When the reaction O-H* + Ru(EtCp)2 → O-Ru(EtCp)* + EtCpH (Ru(EtCp)2 = bis(ethylcyclopentadienyl)ruthenium) at a full inhibitor layer of (dimethylamino)trimethylsilane (bound by SiMe3(NMe2) + H* → SiC3H9* + C2H7N; 2.7 per nm²), less one molecule per cell, on amorphous Al₂O₃ surface bearing 7.2 OH groups per nm² (1.11 nm² cell, gas at 10 Pa) is calculated with transition-state theory on HSE06-D3(BJ)//r2SCAN+rVV10 (remark: not checked against measurements; an unconfirmed saddle; one patch of a glass that a learned potential made; the slab has a lower form; with estimated vibrations), the log10 of the net rate per site in s⁻¹, ignoring competing reactions (150 °C) is -27.4, the log10 of the net rate per site in s⁻¹, ignoring competing reactions (250 °C) is -22.7 and the log10 of the net rate per site in s⁻¹, ignoring competing reactions (350 °C) is -19.4. We ran transition-state theory on optB88-vdW//r2SCAN+rVV10 on the reaction [C4H11O3Si]* + Mo(CO)6 → [C4H11O3Si]Mo(CO)5* + CO at a full inhibitor layer of butyltrihydroxysilane (bound by Si(nBu)(OH)3 → SiC4H11O3* + ½ H2; 5.4 per nm²), less one molecule per cell, on bare W(110) (1.48 nm² cell, gas at 10 Pa) (remark: not checked against measurements; from a constrained structure, not a true saddle; the reference layer relaxed to a lower form; the separated products may be too high; the top may be a constrained point on the way into the layer; with estimated vibrations) and found that its log10 of the net rate per site in s⁻¹, ignoring competing reactions (150 °C) is -27.9, its log10 of the net rate per site in s⁻¹, ignoring competing reactions (250 °C) is -23.1 and its log10 of the net rate per site in s⁻¹, ignoring competing reactions (350 °C) is -19.8.